a-SiO₂ (4.1 OH/nm²), reaction O-H* + Hf(MeCp)2Me(OMe) → O-Hf(MeCp)2(OMe)* + CH4 (Hf(MeCp)2Me(OMe) = methoxo(methyl)bis(methylcyclopentadienyl)hafnium) at a full inhibitor layer of bis(dimethylamino)dimethylsilane (bound by SiMe2(NMe2)2 + H* → SiC4H12N* + C2H7N; 2.1 per nm²), 1.45 nm² supercell by r²SCAN+rVV10 (remark: one patch of a glass that a learned potential made; the slab has a lower form) → reacting H-C distance at the transition state 1.27 Å, reacting Hf-O distance at the transition state 3.88 Å, reacting O-H distance at the transition state 1.39 Å, reacting Hf-C distance at the transition state 2.46 Å